DFT results

## Au6Cu5 [Immm]
EAM (force field) results
average volume per atom: 14.9 Å³ per atom